r2SCAN+U gives CuMgV$_{2}$O$_{6}$ (space group Pca2$_{1}$) an enthalpy of formation of -2.26 eV atom⁻¹.

DFT-r2SCAN predicts that CuScZrS$_{4}$ (space group Imma) has a theoretical density of 3.85 g cm⁻³, a signed distance to the hull of all other phases (positive above) of -31 meV per atom and a cohesive energy of the solid of 5.29 eV atom⁻¹.

DFT-r2SCAN predicts that Rb2KZrSeClF4 (space group P4mm) has a bulk modulus of 21 GPa.

DFT-r2SCAN predicts that RbPaN$_{2}$ (space group R$\bar{3}$m) has a volume of 18.9 A^3/atom.

r2SCAN+U predicts that TiVO4 (space group C2/m) has an enthalpy of formation of -2.88 eV atom⁻¹.

r2SCAN+rVV10 gives the (100) surface of K$_{16}$LiMgV$_{8}$Mn$_{6}$H$_{48}$ (space group Fm$\bar{3}$m) a surface energy of 0.58 J m-2.

r2SCAN+U gives Ni$_{2}$FeSbO$_{6}$ (space group R3) a maximum magnetic moment on an individual atom of 3.97 Bohr magnetons, a J$_{s}$ of 0.00 T and a FM stabilisation energy against the most favourable competing order of -29 meV per magnetic atom.

DFT-r2SCAN predicts that HgZnAs2 (space group P42/m) has a magnetization M of 0.00 μB per atom.